Calculated properties

Ca4PI5 (space group C2/m) was studied in HSE06, where its calculated VBM–CBM gap equals 2.97 eV.